Compound  Symmetry  Functional  Calculated bandgap [eV]
Ba₂In₄Ga₃Sn  P4̄m2, no. 115  r2SCAN meta-GGA  0.00
LiCm2HO3  Immm  HSE06 hybrid DFT  3.17
La₆CoGa₂  P6̄2m, no. 189  r2SCAN meta-GGA  0.00
Mn₂O(PO₄)  Pnnm, no. 58  HSE06 hybrid DFT  1.78
Sr₂CoOsO₆  P1̄, no. 2  HSE06 hybrid DFT  1.06
C₁₀H₁₃ClN₄O₅S₂  P1̄, no. 2  HSE06 hybrid DFT  4.30
C₁₅H₁₇FN₂O₅  P2₁, no. 4  HSE06 hybrid DFT  3.69
Rb₃Pb₂CeSe₆  C2/m, no. 12  r²SCAN+rVV10  0.00